a shorted capacitor of polar (Pca21) Hf0.5Zr0.5O2 (111) between Ir(111) electrodes, 6 cation planes thick, ordered alloy, fcc Ir strained to fit the film, abrupt single-domain model, polarization counted from cubic fluorite, with 1/2 O removed and 1/2 N added for each outermost cation at its top interface, polarized away from the top interface, at the interface that the polarization points away from by r²SCAN+rVV10 (remark: not checked against measurements) -> density of atomic contacts across the interface between film-side N and electrode-side Ir 13.3 per nm², length of the shortest contact between nitrogen in the film and iridium in the electrode 2.05 Å, average contact length d_avg from nitrogen in the film to iridium in the electrode 2.08 Å, density of atomic contacts across the interface between film-side O and electrode-side Ir 2.2 per nm², length of the shortest contact between oxygen in the film and iridium in the electrode 2.17 Å, average contact length d_avg from oxygen in the film to iridium in the electrode 2.17 Å